Q: What does SevenNet-0 (machine-learned potential) give for Ca2Pt2In (C2/c) ((100) in-plane biaxial strain of +1.5%)?
A: The E_strain is 1.824 meV per atom and the average in-plane stress (tensile positive) is 0.744 GPa.

Q: What does SevenNet-0 (machine-learned potential) give for LaCoZn (P-62m)?
A: The bulk modulus K is 73 GPa.